DFT results

*SiH2Br → *SiHBr + *H on TaSi2(10-12) (Si-terminated) | r2SCAN+rVV10//rev-vdW-DF2 (remark: the same calculation in rev-vdW-DF2 missed its lab check; further bonds break past the saddle) | forward barrier Ea,fwd, referenced to the adsorbed reactant 0.04 eV